Formula  Space group  System  Theory  Remark  IP [eV]
Ba2SnPbO6  I4/m  (100) slab, t_film = 8.9 Å  r2SCAN  -  6.1
MgSiP2  Pna21  (010) surface, 4.0 Å film  LDA  -  5.9
wurtzite aluminum phosphide  P63mc  (10-10) slab, t_film = 13.4 Å  r2SCAN+rVV10  -  5.9
In2SeS  P-3m1  free-standing 2D crystal, 1 monolayer  PBE+D3(BJ)-ATM  doubtful  6.3
AgCuSnSe3  Cm  (010) surface, 8.3 Å film  PBE  -  5.1
MgZrN2  R-3m  (10-10) surface, 4.7 Å film  PBE  -  3.6
HfZrSe4  -  neutral Hf antisite on the Zr site in a sheet, 24 atoms/cell  PBEsol  -  5.5
ZrO2  -  (100) film, about 8 Å thick, with Se for the outermost O  PBEsol  doubtful: the cells may differ in a second way, such as a distortion that only some of them made, so their differences needn't come from the stated change  6.4
GaAlSb2  R3m  (11-20) slab, t_film = 8.8 Å  HSE06  -  5.1
LaSi2TaO8  I-4m2  (100) surface, 6.9 Å film  HSE06  -  8.3
RbYCdAs2  Cmc21  (010) slab, t_film = 15.0 Å  PBEsol  -  3.5
rutile hafnium oxide  -  (001) slab, t_film = 6.4 Å  HSE06@PBE  -  7.7